Simulation summary

DFT (r2SCAN) gives ScInGa$_{2}$N$_{4}$ (P2/m) (uniaxial [001] strain of +2%) an E(ε) − E(0) of 3.794 meV/atom and a stress along the uniaxial loading direction (positive for tension) of 5.625 GPa.

DFT (r2SCAN) predicts that Ca$_{6}$ZrSe$_{8}$ (Fm$\bar{3}$m) ((001) in-plane biaxial strain of -2.25%) has an E(ε) − E(0) of 10.47 meV/atom and a direction-averaged in-plane stress σ$_{ip}$ (positive for tension) of -2.892 GPa.

rVV10 gives h-boron nitride (P6$_{3}$/mmc) (under +2.4% shear between [11$\bar{2}$0] and [0001]) an E(ε) − E(0) of 0.085 meV/atom and a shearing stress (τ) of 0.115 GPa.

DFT-PBEsol predicts that Sr$_{2}$Ga$_{2}$Al$_{2}$TeS$_{7}$ (Cm) (uniaxial [100] strain of -1.2%) has an E(ε) − E(0) of 0.539 meV/atom and a stress along the uniaxial loading direction (positive for tension) of -0.605 GPa.